Li2CeP2 (P-3m1): calculated and measured properties

### Density
| source | value | notes |
|---|---|---|
| DFT (r2SCAN) | 3.61 g/cm³ | calculated |
| r2SCAN+rVV10 | 3.64 g/cm³ | calculated |
| expt. | 3.41 g/cm³ | anti-Ce2O2S (La2O3) type |